Computed values

Sc2Co5GaB2 in P4/mbm, (201) face by r2SCAN meta-GGA => surface energy γ 2.54 J/m^2